Mg3CdGe8 (R-3m) by HISS => DOS within ~0.4 eV of EF 0.175 states/eV per atom